Simulation summary

According to r2SCAN+rVV10, C18H12N4 (P-1, triclinic) (under 1 GPa pressure) has an average electron effective mass of 0.94 m0.